Q: What does PBEsol on r2SCAN geometries give for Ni solute in WC (space group P-6m2, hexagonal) (element-rich limits at μ_i = μ_i(pure element) or where a vacancy formation energy reaches zero, other compounds neglected) (remark: the same calculation in r2SCAN missed its lab check)?
A: The equilibrium activation energy for diffusion by the W vacancy mechanism, relative to its most stable site (W-rich limit) is 9.77 eV, the equilibrium activation energy Q for diffusion via C vacancies in the W-rich limit, measured from its lowest-energy site is 5.81 eV, the equilibrium activation energy Q for diffusion via W vacancies in the C-rich limit, measured from its lowest-energy site is 9.28 eV and the equilibrium activation energy for diffusion by the C vacancy mechanism, relative to its most stable site (C-rich limit) is 7.29 eV.